Simulation summary

Within r²SCAN, an O atom (bonded to 1 Ga and 2 Zn; 2.77 Å from the defect) at an O vacancy holding one H (charge +1; as H on metal; the missing O was bonded to 1 Ga and 2 Zn; nearest metals Zn at 1.8 Å, Zn at 2.6 Å, Ga at 3.5 Å, Zn at 3.6 Å and Zn at 3.6 Å) in a-InGaZnO4 (remark: not checked against measurements; a learned potential made the glass; includes a lasting rearrangement of the glass; without the cell's charged background, about 0.2 eV higher per unit of positive charge; with the core hole its sign may differ) is found to have an O 1s BE shift (initial state only) vs. mean O BE of the defect-free film of -0.42 eV and an O 1s binding energy shift without final-state effects, relative to the same atom in the absence of the defect of -0.04 eV.